DFT results

tetragonal Ru3Ni2 (P4/mmm, no. 123) / PBE / theoretical density 10.99 g/cm³ / mean nearest-neighbor separation 2.600 Å / a-axis lattice constant 2.631 Å / cell parameter along the c axis 18.36 Å / average distance from the Ru site to its 12 nearest neighbors 2.627 Å
trigonal Mg2ZnO3 (P-3m1, no. 164), +3% isotropic strain within the (0001) plane / revTPSS / theoretical bandgap 2.8 eV
trigonal ZrPCl (P3m1, no. 156), under biaxial strain of +1.6% in the (0001) plane, other dimensions fixed / HSE06@PBE / theoretical bandgap 2.6 eV
orthorhombic MgMn2Se3 (Cmcm, no. 63), -1.5% isotropic strain within the (001) plane / PBE / theoretical bandgap 0.4 eV
zinc blende GeC (F-43m, no. 216) / rSCAN / ΔE relative to P63mc -1.08 meV per atom
BaTiO3 (Amm2) / PBE / average high-frequency dielectric constant 5.665 / polarization-averaged long-wavelength refractive index 2.380; vs experiment: refractive index = 2.395 (orthorhombic, at 589 nm, least principal value); BaTiO3 (P4mm): electronic permittivity = 5.76 (square of refractive index)
CrGeTe3, sheet, -1.2% biaxial strain in its plane / r2SCAN / net magnetization 0.6 Bohr magnetons per atom
orthorhombic MnFeNiO4 (Imma, no. 74), +1.6% axial strain in the [100] direction / vdW-DF2 / net magnetization 0.1 Bohr magnetons per atom